DFT results

Experimentally, BaCaC2O6 (barytocalcite, P21/m) has a density of 3.66 g/cm³ (measured specific gravity, natural mineral). Calculations on triclinic BaCaC2O6 (P-1) with DFT (r2SCAN) yield a density ρ of 3.50 g/cm³, a decomposition energy (negative if stable) of 13 meV per atom and an E_coh per atom of 6.07 eV atom⁻¹.
Calculations on orthorhombic Tb2Sr3Si3O12 (Pnma) with DFT (r2SCAN) yield a density ρ of 5.21 g/cm³ and a decomposition energy (negative if stable) of -19 meV per atom.
Calculations on tetragonal Y2CaH6 (I4/mmm) with DFT (r2SCAN) yield a density ρ of 3.41 g/cm³, a decomposition energy (negative if stable) of 21 meV per atom, an E_coh per atom of 3.44 eV atom⁻¹ and a D(E_F) of 0.22 per eV per atom.
Calculations on monoclinic Fe3MnSm4O12 (P21/c) with hybrid DFT (HSE06) yield a density ρ of 7.26 g/cm³.
With r2SCAN+rVV10, we obtain for NaPdCrF6 (R3) a density ρ of 4.13 g/cm³, a decomposition energy (negative if stable) of 53 meV per atom and an E_coh per atom of 4.14 eV atom⁻¹.
In experiments on KAlS2O8 (anhydrous alum, trigonal P321), the density is 2.796 g/cm³. Calculations on trigonal KAlS2O8 (P-3) with DFT (r2SCAN) yield a density ρ of 2.78 g/cm³, a decomposition energy (negative if stable) of -34 meV per atom and an E_coh per atom of 4.82 eV atom⁻¹.
With DFT (r2SCAN), we obtain for rhombohedral AgMgNaC4 (R3m) a density ρ of 2.61 g/cm³, a decomposition energy (negative if stable) of 495 meV per atom and an E_coh per atom of 4.72 eV atom⁻¹.
Calculations on monoclinic PtNi4O6 (P2/m) with r2SCAN+rVV10 yield a density ρ of 7.96 g/cm³, a decomposition energy (negative if stable) of 177 meV per atom and an E_coh per atom of 4.81 eV atom⁻¹.
With DFT (PBE), we obtain for monoclinic TlKO (C2/m) a density ρ of 5.79 g/cm³, a decomposition energy (negative if stable) of -86 meV per atom and an E_coh per atom of 2.96 eV atom⁻¹.
With DFT (r2SCAN), we obtain for Na2AlBO4 (Pc) a density ρ of 2.95 g/cm³, a decomposition energy (negative if stable) of 50 meV per atom and an E_coh per atom of 5.49 eV atom⁻¹.
Calculations on cubic Ca2BrCl3 (Pn-3m) with r2SCAN+rVV10 yield a density ρ of 2.84 g/cm³, a decomposition energy (negative if stable) of 65 meV per atom and an E_coh per atom of 4.26 eV atom⁻¹.
Measurements on VOCl2 (Immm) find a density of 2.88 g/cm³ (293 K, pycnometry). With r2SCAN+U+rVV10, we obtain for monoclinic VOCl2 (C2/c) a density ρ of 3.07 g/cm³ and a decomposition energy (negative if stable) of -47 meV per atom.
In experiments on HgCu2GeS4 (Pmn21), the density is 5.526 g/cm³ (wurtz-stannite, 300 K, X-ray). With DFT (r2SCAN), we obtain for wurtzstannite HgCu2GeS4 a density ρ of 5.51 g/cm³, a decomposition energy (negative if stable) of 1 meV per atom and an E_coh per atom of 3.37 eV atom⁻¹.
Calculations on tetragonal Pb3Ni2Ca12 (I4/mmm) with DFT (r2SCAN) yield a density ρ of 3.87 g/cm³, a decomposition energy (negative if stable) of 48 meV per atom, an E_coh per atom of 2.87 eV atom⁻¹ and a D(E_F) of 0.30 per eV per atom.
With DFT (r2SCAN), we obtain for monoclinic MnAgF5 (C2/c) a density ρ of 4.20 g/cm³, a decomposition energy (negative if stable) of 33 meV per atom and an E_coh per atom of 3.73 eV atom⁻¹.
Calculations on trigonal Ga2Co2Mn (P-3m1) with DFT (r2SCAN) yield a density ρ of 7.53 g/cm³, an E_coh per atom of 3.76 eV atom⁻¹ and a D(E_F) of 0.504 per eV per atom.
Experimentally, Ca(OH)2 (P-3m1) has a density of 2.26 g/cm³ (portlandite, X-ray density) and a cohesive energy of 2097.9 kJ/mol (298.15 K, enthalpy of atomisation at 298 K). With DFT (PBE), we obtain for Ca(OH)2 (P-3m1) a density ρ of 2.16 g/cm³, a decomposition energy (negative if stable) of -39 meV per atom and an E_coh per atom of 4.42 eV atom⁻¹.
With r2SCAN+rVV10, we obtain for monoclinic InRbSe2 (C2/c) a density ρ of 4.49 g/cm³, a decomposition energy (negative if stable) of -60 meV per atom and an E_coh per atom of 3.34 eV atom⁻¹.
Calculations on Mn3Co4Rh2Ge3 (P-3m1) with DFT (r2SCAN) yield a density ρ of 9.22 g/cm³, a decomposition energy (negative if stable) of 13 meV per atom, an E_coh per atom of 4.62 eV atom⁻¹ and a D(E_F) of 0.30 per eV per atom.
In the lab, HgF2 (Fm-3m) shows a cohesive energy of 2.25 eV per atom (heats of formation). Calculations on tetragonal HgF2 (I-4m2) with DFT (r2SCAN) yield a density ρ of 8.70 g/cm³, a decomposition energy (negative if stable) of 179 meV per atom and an E_coh per atom of 2.17 eV atom⁻¹.
Experimentally, NaSbS2 (β, NaCl type, high-temperature modification, Fm-3m) has a density of 3.54 g/cm³ (directly measured, not X-ray density). With DFT (PBE), we obtain for NaSbS2 (P2/c) a density ρ of 3.65 g/cm³, a decomposition energy (negative if stable) of 37 meV per atom and an E_coh per atom of 3.13 eV atom⁻¹.
Calculations on tetragonal VTiPb2O6 (I4mm) with DFT (r2SCAN) yield a density ρ of 7.52 g/cm³, a decomposition energy (negative if stable) of 13 meV per atom and an E_coh per atom of 5.54 eV atom⁻¹.
In the lab, FeCl3 (R-3) shows a density of 2.898 g/cm³ (298 K) and a cohesive energy of 3.05 eV per atom (heats of formation). With r2SCAN+rVV10, we obtain for monoclinic FeCl3 (C2/c) a density ρ of 2.72 g/cm³, a decomposition energy (negative if stable) of 41 meV per atom and an E_coh per atom of 3.33 eV atom⁻¹.
In the lab, P (yellow, I-43m) shows a density of 1.83 g/cm³ (288 to 293 K). With optB86b-vdW, we obtain for rhombohedral P (R-3m) a density ρ of 3.18 g/cm³ and a D(E_F) of 0.32 per eV per atom.
Measurements on BiTlTe2 (R-3m) find a density of 8.06 g/cm³ (rhombohedral, experimental density). With r2SCAN+rVV10, we obtain for rhombohedral BiTlTe2 (R-3m) a density ρ of 8.00 g/cm³, a decomposition energy (negative if stable) of -36 meV per atom and an E_coh per atom of 2.82 eV atom⁻¹.
With r2SCAN+U, we obtain for orthorhombic Cr2KF6 (P212121) a density ρ of 2.90 g/cm³ and a decomposition energy (negative if stable) of 56 meV per atom.
Calculations on cubic ZnCu2Zr (Fm-3m) with DFT (r2SCAN) yield a density ρ of 8.06 g/cm³, a decomposition energy (negative if stable) of -16 meV per atom, an E_coh per atom of 3.99 eV atom⁻¹ and a D(E_F) of 0.31 per eV per atom.
Calculations on trigonal Tc2SrO6 (P-31m) with DFT (r2SCAN) yield a density ρ of 5.03 g/cm³, a decomposition energy (negative if stable) of 62 meV per atom, an E_coh per atom of 5.49 eV atom⁻¹ and a D(E_F) of 0.05 per eV per atom.
Calculations on Tl4CuInTe4 (I222) with r2SCAN+rVV10 yield a density ρ of 7.46 g/cm³, a decomposition energy (negative if stable) of 79 meV per atom and an E_coh per atom of 2.90 eV atom⁻¹.
With DFT (r2SCAN), we obtain for rhombohedral Mo3Ca2O8 (R3m) a density ρ of 5.12 g/cm³, a decomposition energy (negative if stable) of 5 meV per atom and an E_coh per atom of 5.91 eV atom⁻¹.
Calculations on Cs5Co2F12 (R3m) with r2SCAN+U yield a density ρ of 4.34 g/cm³ and a decomposition energy (negative if stable) of 14 meV per atom.
Measurements on PtZnF6 (R-3) find a density of 6.31 g/cm³ (LiSbF6 type, powder). Calculations on rhombohedral PtZnF6 (R-3) with DFT (r2SCAN) yield a density ρ of 6.32 g/cm³, a decomposition energy (negative if stable) of -85 meV per atom and an E_coh per atom of 3.51 eV atom⁻¹.